Computed values

| compound | space group | case | method | E_surf [J m-2] |
|---|---|---|---|---|
| TaAg | P4/nmm | (001) surface, 6.0 Å film | PET-MAD-S 1.6 (machine-learned potential) | 4.57 |